DFT results

[r²SCAN+rVV10] rocksalt-structured Zn₀.₆₇Mg₀.₃₃O with substitutional Al (12.5% of cation sites) and charge-compensating cation vacancies (6.25% of cation sites), relaxed lattice parameters and positions (zero stress), one Zn₂₃Mg₁₆Al₆O₄₈ SQS, no configurational averaging: crystal volume per cation-sublattice site = 18.49 Å3